At the r²SCAN+rVV10 with HSE06 band edges level, N on Sb's site in Al4Sb3As (space group P-43m) (an ordered alloy, in the growth that favours it most, with chemical potentials relative to the elements of -2.87 eV for N and 0 eV for Sb) (remark: the defect may not keep this charge in a larger cell; not checked against measurements) shows a charge-state -1 formation energy (E_F at the VB maximum) of 4.45 eV. According to r²SCAN with HSE06 band edges + a polaron self-interaction correction, a Cd-on-Ge substitution (Cd_Ge) in rutile GeO2 (in the growth that favours it most, with chemical potentials relative to the elements of -1.7 eV for Cd and -3.25 eV for Ge) (remark: not checked against measurements) has a charge-state -1 formation energy (E_F at the VB maximum) of 6.08 eV and a formation energy with the Fermi level at midgap of 4.21 eV. At the r²SCAN with HSE06 band edges level, Ba on Al's site in Al7BN8 (space group Cm) (an ordered alloy, on the 4b site with 4 N neighbours at a mean 1.90 Å, in the growth that favours it most, with chemical potentials relative to the elements of -1.12 eV for Ba and -2.23 eV for Al) (remark: the host itself is unstable; the chemical potentials are unsure; not converged with the cell's size; not checked against measurements) shows a charge-state +2 formation energy (E_F at the VB maximum) of 2.82 eV and a charge-state +1 formation energy (E_F at the VB maximum) of 4.89 eV. According to r²SCAN with HSE06 band edges, Rh on Sc's site in cubic Sc2O3 (space group Ia-3) (on the 8a site with 6 O neighbours at a mean 2.12 Å, in the growth that favours it most, with chemical potentials relative to the elements of 0 eV for Rh and -7.41 eV for Sc) (remark: not checked against measurements) has a charge-state +3 formation energy (E_F at the VB maximum) of -3.16 eV, a charge-state +2 formation energy (E_F at the VB maximum) of -2.67 eV, a charge-state +1 formation energy (E_F at the VB maximum) of -1.58 eV, a charge-state 0 formation energy (E_F at the VB maximum) of 0.22 eV, a charge-state -1 formation energy (E_F at the VB maximum) of 4.33 eV and a charge-state -2 formation energy (E_F at the VB maximum) of 8.68 eV. According to r²SCAN with HSE06 band edges + a hydrogenic model with r²SCAN's band mass, B on Mg's site in MgZn3Se4 (space group P-43m) (an ordered alloy, in the growth that favours it most, with chemical potentials relative to the elements of -0.17 eV for B and -2.64 eV for Mg) (remark: not checked against measurements) has a charge-state 0 formation energy (E_F at the VB maximum) of 2.45 eV. At the r²SCAN with HSE06 band edges level, a Mn-on-Te substitution (Mn_Te) in α-TeO2 (in the growth that favours it most, with chemical potentials relative to the elements of -4.16 eV for Mn and -0.97 eV for Te) (remark: not checked against measurements) shows a charge-state +3 formation energy (E_F at the VB maximum) of 0.12 eV, a charge-state +2 formation energy (E_F at the VB maximum) of 0.76 eV, a charge-state +1 formation energy (E_F at the VB maximum) of 1.45 eV, a charge-state 0 formation energy (E_F at the VB maximum) of 2.07 eV, a charge-state -1 formation energy (E_F at the VB maximum) of 3.60 eV and a charge-state -2 formation energy (E_F at the VB maximum) of 5.96 eV. According to r²SCAN with HSE06 band edges, an Ir-on-Al substitution (Ir_Al) in cubic AlP (in the growth that favours it most, with chemical potentials relative to the elements of -1.21 eV for Ir and -0.86 eV for Al) (remark: not checked against measurements) has a charge-state +2 formation energy (E_F at the VB maximum) of 1.52 eV, a charge-state +1 formation energy (E_F at the VB maximum) of 1.99 eV, a charge-state 0 formation energy (E_F at the VB maximum) of 3.13 eV, a charge-state -1 formation energy (E_F at the VB maximum) of 4.77 eV, a charge-state -2 formation energy (E_F at the VB maximum) of 7.25 eV and a formation energy with the Fermi level at midgap of 3.13 eV. At the r²SCAN with HSE06 band edges level, Br on N's site in Si2CN4 (space group Aea2) (on the 8b site with 1 C neighbours at a mean 1.21 Å, with chemical potentials relative to the elements of -1.08 eV for Br and 0 eV for N) (remark: the host itself is unstable; the chemical potentials are unsure; not converged with the cell's size; not checked against measurements) shows a charge-state +2 formation energy (E_F at the VB maximum) of 2.09 eV, a charge-state +1 formation energy (E_F at the VB maximum) of 2.69 eV, a charge-state 0 formation energy (E_F at the VB maximum) of 3.22 eV and a formation energy with the Fermi level at midgap of 3.22 eV. At the r²SCAN with HSE06 band edges level, a Ge-on-As substitution (Ge_As) in luzonite-type Ga0.75Al0.25As (an ordered alloy, in the growth that favours it most, with chemical potentials relative to the elements of 0 eV for Ge and -0.9 eV for As) (remark: not checked against measurements) shows a charge-state 0 formation energy (E_F at the VB maximum) of 0.98 eV, a charge-state -1 formation energy (E_F at the VB maximum) of 1.11 eV and a formation energy with the Fermi level at midgap of 0.28 eV. At the r²SCAN with HSE06 band edges level, interstitial Pd (Pd_i) in ordered In0.25Al0.75P (space group No. 215) (an ordered alloy, in the growth that favours it most, with chemical potentials relative to the elements of -0.79 eV for Pd) (remark: a lower state may be missing; an unsure finite-size correction; not checked against measurements) shows a charge-state +3 formation energy (E_F at the VB maximum) of 1.79 eV. At the r²SCAN with HSE06 band edges level, an Au-on-B substitution (Au_B) in zincblende BAs (in the growth that favours it most, with chemical potentials relative to the elements of -0.12 eV for Au and -0.24 eV for B) (remark: not converged with the cell's size; not checked against measurements) shows a charge-state +2 formation energy (E_F at the VB maximum) of 3.24 eV, a charge-state +1 formation energy (E_F at the VB maximum) of 3.22 eV, a charge-state 0 formation energy (E_F at the VB maximum) of 3.70 eV, a charge-state -1 formation energy (E_F at the VB maximum) of 4.72 eV, a charge-state -2 formation energy (E_F at the VB maximum) of 6.38 eV and a formation energy with the Fermi level at midgap of 3.70 eV. At the r²SCAN+rVV10 with HSE06 band edges level, a Si-on-Se substitution (Si_Se) in ordered Mg0.5Zn0.5Se (space group No. 115) (an ordered alloy, in the growth that favours it most, with chemical potentials relative to the elements of 0 eV for Si and -1.66 eV for Se) (remark: an unsure finite-size correction; not checked against measurements) shows a charge-state +3 formation energy (E_F at the VB maximum) of 0.98 eV. At the r²SCAN with HSE06 band edges level, Si on Mg's site in MgAl2O4 spinel (space group Fd-3m) (in the growth that favours it most, with chemical potentials relative to the elements of 0 eV for Si and -1.69 eV for Mg) (remark: not checked against measurements) shows a charge-state +2 formation energy (E_F at the VB maximum) of -7.95 eV, a charge-state 0 formation energy (E_F at the VB maximum) of 4.48 eV and a formation energy with the Fermi level at midgap of -0.77 eV. According to HSE06, interstitial Ta (Ta_i) in rhombohedral Sb2Te3 (with the pure elements as reservoirs) (remark: an unsure finite-size correction; a lower state may be missing; a hybrid suits this metal reservoir poorly; not checked against measurements) has a charge-state +3 formation energy (E_F at the VB maximum) of 0.95 eV. According to r²SCAN with HSE06 band edges, interstitial Na in InAlP2 (space group P-4m2) (in the growth that favours it most, with chemical potentials relative to the elements of -0.6 eV for Na) (remark: a lower state may be missing; not checked against measurements) has a charge-state +1 formation energy (E_F at the VB maximum) of 0.06 eV and a formation energy with the Fermi level at midgap of 1.19 eV. According to r²SCAN+rVV10 with HSE06 band edges, an Er-on-Ga substitution (Er_Ga) in ordered Ga0.5Al0.5Sb (space group No. 115) (an ordered alloy, in the growth that favours it most, with chemical potentials relative to the elements of -2.23 eV for Er and 0 eV for Ga) (remark: the guest's 4f shell is frozen; not checked against measurements) has a charge-state 0 formation energy (E_F at the VB maximum) of 2.04 eV and a formation energy with the Fermi level at midgap of 2.04 eV.